crystal	symmetry	case	theory	remark	result
Li3BiS3	R3c	Pb substituting for Bi, 12.5% Pb	HSEsol	doubtful	net spin magnetisation per cell 1 Bohr magnetons
InTlP2S7	C2, monoclinic	Ge atom occupying a P lattice site, 1 in 6	r2SCAN	doubtful: the moment doesn't fit the electron count, so bands are partly filled on this k-mesh	net spin magnetisation per cell 0.666 Bohr magnetons; maximum spin magnetic moment on a single atom 0.187 Bohr magnetons